Computed values

Tetrakis(tert-butoxo)hafnium adsorbed on a full inhibitor layer of acetic acid (bound by AcOH → C2H3O2* + ½ H2; 7.4 per nm²) on clean tungsten (110) surface (cell footprint 1.48 nm²) was studied in optB88-vdW//r2SCAN+rVV10 (remark: not checked against measurements), where its molecular ΔE_ads (negative for binding) equals -1.02 eV.

WCl5 adsorbed on a full inhibitor layer of bis(dimethylamino)dimethylsilane (bound by SiMe2(NMe2)2 → SiC4H12N* + C2H6N*; 1.1 per nm²), less one molecule per cell, on clean (100) surface of TiN (cell footprint 1.78 nm²) was studied in r2SCAN+rVV10 (remark: not checked against measurements; its electronic state is in doubt), where its molecular ΔE_ads (negative for binding) equals -6.09 eV.

Dicarbonyl(cyclopentadienyl)cobalt adsorbed on methylated amorphous SiO2 with 2.8 Si-CH3/nm² and 1.4 OH/nm² (model of SiOCH) (cell footprint 1.45 nm²) was studied in optB88-vdW//r2SCAN+rVV10 (remark: not checked against measurements; one patch of a glass that a learned potential made; the slab may have a lower form), where its molecular ΔE_ads (negative for binding) equals -0.94 eV.

Tetrakis(ethylmethylamido)hafnium adsorbed on H-terminated Si(100)-(2×1), one H per surface dimer atom (cell footprint 1.18 nm²) was studied in ωB97M-V//r2SCAN+rVV10 (remark: not checked against measurements), where its molecular ΔE_ads (negative for binding) equals -1.00 eV.

Within ωB97M-V//r2SCAN+rVV10, bis(tert-butylimido)bis(dimethylamido)molybdenum adsorbed on β-Si3N4(0001) with 6.0 OH/nm² and 6.0 NH/nm² (cell footprint 1.50 nm²) (remark: not checked against measurements; the slab has a lower form) is found to have a molecular ΔE_ads (negative for binding) of -1.11 eV.

Within rev-vdW-DF2//r2SCAN+rVV10, HfCl4 adsorbed on a full inhibitor layer of aniline (bound by aniline → aniline*; 1.8 per nm²), less one molecule per cell, on bare Pt(111) (1.67 nm² cell) (remark: not checked against measurements) is found to have a molecular ΔE_ads (negative for binding) of -2.22 eV.

Bis(cyclopentadienyl)dihydridomolybdenum adsorbed on a full inhibitor layer of bis(dimethylamino)dimethylsilane (bound by SiMe2(NMe2)2 → SiC6H17N2* + ½ H2; 2.0 per nm²), less one molecule per cell, on clean molybdenum (110) surface (cell footprint 1.54 nm²) was studied in optB88-vdW//r2SCAN+rVV10 (remark: not checked against measurements), where its molecular ΔE_ads (negative for binding) equals -2.04 eV.

Within r2SCAN+rVV10, ZrCl4 adsorbed on a-HfO2 with an OH site density of 6.7 sites/nm² (cell footprint 1.19 nm²) (remark: not checked against measurements; includes a surface proton's move; one patch of a glass that a learned potential made) is found to have a molecular ΔE_ads (negative for binding) of -2.75 eV.

Within optB88-vdW//r2SCAN+rVV10, 1,3-diisopropylimidazol-2-ylidene adsorbed on clean copper (111) surface (cell footprint 1.48 nm²) (remark: not checked against measurements) is found to have a molecular ΔE_ads (negative for binding) of -2.10 eV.

Within optB88-vdW//r2SCAN+rVV10, MoO2Cl2 adsorbed on a full inhibitor layer of chlorotrimethylsilane (bound by SiMe3Cl + H* → SiC3H9* + HCl; 2.7 per nm²), less one molecule per cell, on amorphous Al2O3 with 7.2 OH per nm² (1.11 nm² cell) (remark: not checked against measurements; one patch of a glass that a learned potential made; the slab has a lower form) is found to have a molecular ΔE_ads (negative for binding) of -1.17 eV.

Within rev-vdW-DF2//r2SCAN+rVV10, 3-hexyne adsorbed on a-Ta2O5 with an OH site density of 4.7 sites/nm² (cell footprint 1.27 nm²) (remark: not checked against measurements; one patch of a glass that a learned potential made; the slab has a lower form) is found to have a molecular ΔE_ads (negative for binding) of -0.88 eV.

Tricarbonyl(trimethylenemethane)ruthenium adsorbed on a full inhibitor layer of CF3COOH (bound by CF3COOH → C2O2F3* + ½ H2; 6.3 per nm²), less one molecule per cell, on clean ruthenium (0001) surface (cell footprint 1.57 nm²) was studied in optB88-vdW//r2SCAN+rVV10 (remark: not checked against measurements), where its molecular ΔE_ads (negative for binding) equals -0.44 eV.

Bis(2,4-dimethylpentadienyl)ruthenium adsorbed on amorphous MoO3 with an OH density of 4.1 nm⁻², as a model of native Mo oxide (cell footprint 1.46 nm²) was studied in HSE06-D3(BJ)//r2SCAN+rVV10 (remark: not checked against measurements; a structure isn't fully relaxed; includes a surface proton's move; its electronic state is in doubt; one patch of a glass that a learned potential made), where its molecular ΔE_ads (negative for binding) equals -1.37 eV.

HfCl4 adsorbed on amorphous Si2N2O functionalized with NH2 at 1.7/nm², OH at 3.4/nm² and NH at 3.4/nm² (cell footprint 1.18 nm²) was studied in rev-vdW-DF2//r2SCAN+rVV10 (remark: not checked against measurements; includes a surface proton's move; one patch of a glass that a learned potential made; the slab has a lower form), where its molecular ΔE_ads (negative for binding) equals -1.67 eV.

Bis(cyclopentadienyl)dimethylhafnium adsorbed on OH-covered Cu2O(100) (5.6 bridging OH per nm²), a model for native Cu oxide (cell footprint 1.43 nm²) was studied in optB88-vdW//r2SCAN+rVV10 (remark: not checked against measurements), where its molecular ΔE_ads (negative for binding) equals -0.99 eV.

Tetrakis(dimethylamido)hafnium adsorbed on a full inhibitor layer of acetic acid (bound by AcOH + OH* → C2H3O2* + H2O; 4.1 per nm²) on a-TiO2 with an OH site density of 4.1 sites/nm² (cell footprint 1.46 nm²) was studied in rev-vdW-DF2//r2SCAN+rVV10 (remark: not checked against measurements; one patch of a glass that a learned potential made), where its molecular ΔE_ads (negative for binding) equals -0.78 eV.

Within r2SCAN+rVV10, tricarbonyl(trimethylenemethane)ruthenium adsorbed on a full inhibitor layer of acetylacetone (enol) (bound by Hacac + OH* → C5H7O2* + H2O; 3.0 per nm²), less one molecule per cell, on hydroxylated m-ZrO2(-111) surface (4.5 bridging OH/nm²) (cell footprint 1.33 nm²) (remark: not checked against measurements; the reference layer relaxed to a lower form) is found to have a molecular ΔE_ads (negative for binding) of -0.60 eV.